Computed values

Formula; Method; Remark; Standard deviation over sites beside voids of the effective correlation energy U [eV]
an interstitial O2 molecule in amorphous In-Zn oxide (In:Zn = 1:3); r2SCAN meta-GGA; "a learned potential made the glass; not checked against measurements, and a related check on crystals missed"; 0.38
interstitial O2 molecule in amorphous In-Ga-Zn oxide (In:Ga:Zn = 1:3:6); HSE06 (relaxed in HSE06); "a learned potential made the glass; not checked against measurements, and a related check on crystals missed"; 0.39